PtZnSn (space group F-43m)
functional: r²SCAN
solar absorptance of a flat surface: 23 %
plasmonic figure of merit −ε′/ε″ at 633 nm: 3.08
R(633 nm): 85 %
light transmittance τv of a layer of thickness 10 nm under daylight illumination: 57 %

GaAlN2 (space group Pmn21)
functional: r²SCAN
electron effective mass: 0.26 m_0

SmNbO4 (space group P2/c)
functional: r²SCAN, quasi-harmonic to first order
average linear CTE at room temperature (r2SCAN): 7.2 ppm/K
mean linear CTE (300–1000 K, r2SCAN): 8.3 ppm/K
mode-averaged Grüneisen parameter at room temperature calculated with the r²SCAN functional: 1.35
thermal pressure coefficient αK_T at room temperature calculated with r²SCAN: 3.34 MPa/K

RbAlSe2 (space group C2/c)
functional: r²SCAN+rVV10
formation energy: -1.3 eV atom⁻¹

PdGeS (space group Pca21)
functional: r²SCAN+rVV10
formation energy: -0.5 eV atom⁻¹

HgIn4P4S (space group R3m)
functional: r²SCAN+rVV10
calculated E_gap: 0.8 eV

BaAgP (space group P63/mmc), gap: HSE06, wavelength: 589, thickness: 500
functional: r²SCAN with independent particles and HSE06's gap, at 589 nm
refractive index at a wavelength of 589 nm: 4.15
birefringence value (Δn) at λ = 589 nm: 1.039

MgPd4PtSe (space group P4/mmm)
functional: GGA-PBEsol
net spin moment: 0.0 μB per atom

Cs2Cd6As5 (space group R3m)
functional: r²SCAN
volume per atom: 30 Å³ per atom

LiCu2Sn (space group P63/mmc)
functional: r²SCAN+rVV10
volume per atom: 15 Å³ per atom

Li2LaSbS4 (space group C2)
functional: r²SCAN
volume per atom: 23 Å³ per atom

SrPb2As2 (space group P-3m1)
functional: HSE
calculated E_gap: 0.2 eV